DFT results

Task: estimate the DFT (r2SCAN) result for magnesium metasilicate orthopyroxene.
Answer: mean Mg Bader volume 4.7 Å^3, mean Si Bader volume 2.8 Å^3 and mean O Bader volume 14.8 Å^3

Q: What does DFT (r2SCAN) give for NbWFe4 [P-3m1]?
A: The mean Nb Bader volume is 14.6 Å^3, the mean W Bader volume is 16.9 Å^3 and the mean Fe Bader volume is 12.1 Å^3.

Task: estimate the r2SCAN+rVV10 result for Rb2Ag2BaCl6 [C2/m].
Answer: mean Rb Bader volume 30.1 Å^3, mean Ag Bader volume 23.9 Å^3, mean Ba Bader volume 27.6 Å^3 and mean Cl Bader volume 35.4 Å^3

Q: What does DFT (r2SCAN) give for K2Ag2Au [Immm]?
A: The mean K Bader volume is 22.6 Å^3, the mean Ag Bader volume is 29.5 Å^3 and the mean Au Bader volume is 36.3 Å^3.

Q: What does DFT (r2SCAN) give for Zr2TiPd4As4 [Pm]?
A: The mean Zr Bader volume is 13.9 Å^3, the mean Ti Bader volume is 10.8 Å^3, the mean Pd Bader volume is 18.1 Å^3 and the mean As Bader volume is 20.8 Å^3.

Task: estimate the DFT (r2SCAN) result for Ba3AmTa2O9 [P-3m1].
Answer: mean Ba Bader volume 23.3 Å^3, mean Am Bader volume 17.7 Å^3, mean Ta Bader volume 9.2 Å^3 and mean O Bader volume 13.8 Å^3

Q: What does DFT (r2SCAN) give for Ba4Ag3Al [Pmm2]?
A: The mean Ba Bader volume is 34.7 Å^3, the mean Ag Bader volume is 39.4 Å^3 and the mean Al Bader volume is 38.1 Å^3.

Task: estimate the r2SCAN+rVV10 result for Rb2Pu2SnSe6 [C2/m].
Answer: mean Rb Bader volume 29.6 Å^3, mean Pu Bader volume 21.7 Å^3, mean Sn Bader volume 17.6 Å^3 and mean Se Bader volume 37.9 Å^3